First-principles data

We ran DFT-PBEsol on hafnium molybdenum nitride (HfMo3N4) (#12) and found that its mean atomic volume is 10 Å3/atom. We ran PET-OMAD-S (machine-learned potential) on L12 InPt3 (#221) (+1.6% [110] uniaxial strain, lateral dimensions fixed) and found that its strain energy is 3.587 meV atom⁻¹ and its uniaxial stress (+ tensile, − compressive) is 4.402 GPa. Experimentally, Fe2Si (phase not stated) has a density of 7 g/cm³. When Fe2Si (P-62m) is calculated with DFT-PBEsol, the a-axis lattice constant is 6.382 Å, the lattice parameter c is 2.847 Å, the crystallographic density Dx is 6.933 g/cm3, the mean NN distance is 2.343 Å, the shortest center-to-vertex distance in the Fe coordination polyhedron is 2.278 Å and the first-shell Fe bond distance (max.) is 2.847 Å. We ran DFT-HSE06 on W4CrNbCN5 (#6) and found that its calculated bandgap is 0.0 eV. When intermetallic CoIn6 (#123) is calculated with HISS, the mean atomic volume is 23 Å3/atom. When ordered Al2Sn0.5Si0.5Te (#82) (-1% equibiaxial strain in (001)) is calculated with DFT-PBEsol, the strain energy is 1.415 meV atom⁻¹ and the average in-plane stress (tensile positive) is -0.784 GPa. We ran DFT-PBEsol on potassium tin lead bromide (K4SnPb3Br12) (#87) and found that its enthalpy of formation is -1.3 eV atom⁻¹. When ordered Ag2FeSnSe3.5S0.5 (#6) (pressure: 4 GPa) is calculated with DFT-r2SCAN, the first-shell S bond distance (max.) is 2.470 Å and the relative volume change is -6.654 %. When SnNi3S4 (P-43m) is calculated with DFT-PBEsol, the enthalpy of formation is -0.1 eV atom⁻¹. When yttrium uranium oxide (YUO4) (#123) is calculated with DFT-HSE06, the magnetic moment is 0.2 μ_B/atom. We ran DFT-PBEsol on intermetallic TlInSn2Bi2 (#6) (remark: doubtful) and found that its density of states within about 0.4 eV of the Fermi energy is 0.482 states/eV per atom. We ran CHGNet 0.3.0+D3(BJ) (machine-learned potential) on magnesium molybdenum nitride (MgMoN2) (#194) (+0.5% uniaxial deformation along [11-20]) and found that its strain energy is 0.152 meV atom⁻¹ and its uniaxial stress (+ tensile, − compressive) is 1.009 GPa. When intermetallic TiNiPtCu (#47) (pressure: 6 GPa) is calculated with r2SCAN+SOC, the mean atomic volume is 13 Å3/atom. When rubidium potassium copper phosphide (Rb2KCu3P2) (#166) is calculated with vdW-DF3-opt2, the calculated bandgap is 1.3 eV. When C4H6I2N2Zn (#63) is calculated with r2SCAN+D3(BJ), the first-shell H bond distance (max.) is 1.091 Å. We ran BEEF-vdW on intermetallic Ba4Zn3Al (#25) (shear strain of +2.25% between the [100] and [001] directions) and found that its density of states within about 0.2 eV of the Fermi energy is 0.808 states/eV per atom. We ran PET-OMat-S (machine-learned potential) on Cs2HAuI6 (#139) and found that its mean atomic volume is 44 Å3/atom. When Ag2ZnSiS4 (Pc) (at 1.5 GPa) is calculated with DFT-PBEsol, the mean atomic volume is 20 Å3/atom. We ran MACE-MPA-0 (machine-learned potential) on SrCoZnGa2 (P4/mmm) and found that its minimum optical phonon frequency ω_min at the Γ point (imaginary modes negative) is 34.47 cm⁻¹. We ran DFT (LDA) on Ti2NbVSi4 (Pmmm) and found that its density of states within about 0.2 eV of the Fermi energy is 0.576 states/eV per atom. When sodium vanadium sulfide (NaVS2) (#160) (-2% uniaxial deformation along [11-20]) is calculated with DFT-PBEsol (remark: not the ground state), the magnetic moment is 0.5 μ_B/atom. We ran rev-vdW-DF2 on hafnium tantalum selenide (Hf3TaSe8) (#164) and found that its enthalpy of formation is -1.2 eV atom⁻¹. When zirconium manganese germanide (ZrMnGe) (#139) is calculated with DFT-r2SCAN, the mean atomic volume is 18 Å3/atom. We ran DFT (LDA) on intermetallic Mn3Ni5 (#65) (+2% uniaxial deformation along [010]) and found that its density of states within about 0.2 eV of the Fermi energy is 0.952 states/eV per atom, its spin polarization P close to the Fermi level is 24.97 % and its maximum spin magnetic moment on a single atom is 3.265 μ_B.